one Cl2 molecule on free-standing monolayer h-BN with a triangular nine-atom hole (six B and three N) whose 9 rim atoms each carry one H, in its physisorption well by r2SCAN+rVV10 => Cl-Cl bond length in the molecule 2.047 Å, maximum displacement of the membrane atoms 0.57 Å, total magnetic moment 0.00 μ_B